Calculated properties

## CsKGaCl₅ in Imm2, No. 44
DFT (r2SCAN) results
remark: doubtful: the cell and its end members may not have kept one structure
ΔH_mix relative to Cs₂GaCl₅ (I4mm) and K₂GaCl₅ (I4mm): 9.026 meV/atom